First-principles data

ωB97M-V/SMD//B3LYP-D4 with no outer waters predicts that [Ba(C$_2$H$_7$O$_7$P$_2$)(H$_2$O)$_6$]+ in water (dodecahedral, singlet, ligand bound by 2 phosphoryl O, protonated at alcohol O and phosphoryl O ×3; ligand, in any protonation state: 1-hydroxyethane-1,1-diphosphonate) has a Wiberg bond order between Ba and the ligand's phosphoryl O of 0.05 and a barium–water Wiberg bond order (WBO) of 0.04.